{"compound": "heavily doped SiGe (F-43m) with 0.926% substitution of Ge by Al ([Al] = 2.2×10²⁰ cm⁻³)", "system": "ordered alloy, periodic array of neutral dopants, at the undoped r2SCAN lattice, no spin-orbit coupling", "method": "LAK on r²SCAN geometries", "remark": "the same calculation in HSE06 missed its lab check", "optical effective mass (undoped host with as many holes in rigid bands) [m_e]": 0.304, "unscreened plasma energy (undoped host with as many holes in rigid bands) [eV]": 0.991}